Calculated properties

We ran r2SCAN+rVV10 on Pb4Bi4Se5Te5 [Pm] and found that its hole mass (harmonic mean over directions) is 0.271 m_e. When hexagonal Fe2Ni7 [P-62m] (+2.4% (10-10) biaxial strain, out-of-plane dimension fixed) is calculated with DFT (r2SCAN), the net magnetic moment is 1.18 μB per atom. We ran DFT-PBEsol on Na2BeSnP2 [P3m1] and found that its hole mass (harmonic mean over directions) is 0.291 m_e, its shear modulus (Hill average) is 20.77 GPa, its Young's modulus (Hill average) is 53.51 GPa, its elastic constant C11 is 122.5 GPa and its elastic constant C12 is 28.45 GPa. When monoclinic WCoRu3 [Cm] is calculated with DFT (r2SCAN), the density of states within about 0.2 eV of the Fermi level is 0.939 states/eV per atom. When tetragonal Rb2MgMnF6 [P4/mmm] (under biaxial strain of +1% in the (001) plane) is calculated with DSH (remark: not the ground state), the net magnetic moment is 0.50 μB per atom. When rhombohedral MgPbMn2Te4 [R3m] is calculated with DFT (r2SCAN) (remark: not the ground state), the calculated band gap is 0.68 eV. When MgGeSe3 [Pnma] is calculated with SG4, the reflectance at 589 nm is 37.76 %, the refractive index at 589 nm is 2.736, the extinction coefficient at 589 nm is 1.905, the refractive index at 193 nm is 1.584 and the extinction coefficient at 193 nm is 2.274. We ran DFT (r2SCAN) on delafossite CuGaO2 [R-3m] (+1.5% uniaxial strain along [11-20], other dimensions held) (remark: doubtful) and found that its hole mass (harmonic mean over directions) is 1.645 m_e. When orthorhombic ZrTaMo4 [Cmmm] (shear strain of +3.6% between the [010] and [001] directions) is calculated with PBEsol+DMFT, the largest lasting moment of a d shell in the paramagnet is 0.007 μB, the largest instantaneous moment of a d shell is 1.749 μB and the mass enhancement of the quasiparticles is 1.062. We ran DFT-PBEsol on monoclinic V10Ru [C2/m] and found that its volume is 12.9 Å³ per atom. When rhombohedral Cd2AlBiO6 [R3] is calculated with DFT-PBEsol, the volume is 11.8 Å³ per atom. We ran hybrid DFT (HSE06) on PoSe2 [R-3m] (+1% uniaxial strain along [1-100]) and found that its calculated smallest direct gap is 0.791 eV. We ran TPSS on trigonal ScTiPbN [P-3m1] (with the lattice vectors of ScTiSnN) and found that its density of states within about 0.2 eV of the Fermi level is 0.445 states/eV per atom. We ran DFT (r2SCAN) on monoclinic Hf2N2O [C2/m] (under biaxial strain of +2% in the (001) plane) and found that its lattice constant a is 13.86 Å, its lattice constant b is 3.304 Å, its lattice constant c is 8.033 Å, its density is 11.06 g/cm³, its mean distance to the nearest neighbour is 2.119 Å and its shortest distance from Hf to its first shell of neighbours is 2.055 Å. We ran DFT (r2SCAN) on tetragonal Pd6NiBi [P4/mmm] (+1% axial strain in the [001] direction) and found that its net magnetic moment is 0.25 μB per atom. When B3P2As [P3m1] is calculated with rSCAN, the mean electron effective mass is 0.30 electron masses. We ran PET-OMat-S (machine-learned potential) on PtAuSb2 [P-3m1] (remark: without LO-TO splitting) and found that its highest zone-center phonon frequency is 155 cm⁻¹. When Sr2CaCoS6 [P21/c] (on the lattice of Sr2CaIrS6) is calculated with DFT (r2SCAN), the shear modulus (Hill average) is 22.88 GPa, the Young's modulus (Hill average) is 59.39 GPa, the largest spin moment on one atom is 1.133 μB, the Poisson's ratio (Hill average) is 0.298, the longitudinal speed of sound in a polycrystal is 4.822 km/s and the transverse speed of sound in a polycrystal is 2.586 km/s. When cubic AgBaCoH6 [F-43m] is calculated with RPA@r2SCAN, the formation energy is -0.13 eV per atom. When TiMn2Ga5 [I4/mmm] is calculated with TASK, the density of states within about 0.2 eV of the Fermi level is 0.280 states/eV per atom, the spin polarisation near the Fermi level is -35.91 % and the largest spin moment on one atom is 3.555 μB. We ran DFT (r2SCAN) on Pd4Cu3Sn2 [C2/m] and found that its shortest distance from Sn to its first shell of neighbours is 2.659 Å and its longest distance from Sn to its first shell of neighbours is 2.944 Å. When tetragonal Sc2Ag2Cu2MgIn [P-4m2] is calculated with hybrid DFT (HSE06), the density of states within about 0.2 eV of the Fermi level is 0.459 states/eV per atom. We ran Stillinger-Weber (force field) on orthorhombic Zn6SSe2Te3 [Amm2] and found that its transverse speed of sound in a polycrystal is 2.472 km/s and its elastic Debye temperature is 281.4 K. When rhombohedral In2Al5P4As3 [R3m] is calculated with PET-MAD-S 1.6 (machine-learned potential), the volume is 23.0 Å³ per atom.